{"compound": "tetragonal MoTa₂B₂", "space_group": "P4/mbm, #127", "method": "PBEsol, quasi-harmonic to first order", "αa at 300 K (PBEsol) [×10⁻⁶ K⁻¹]": 4.8, "CTE along b at 300 K (PBEsol) [×10⁻⁶ K⁻¹]": 4.8, "PBEsol linear thermal expansion coefficient along the c axis at 300 K [×10⁻⁶ K⁻¹]": 4.7}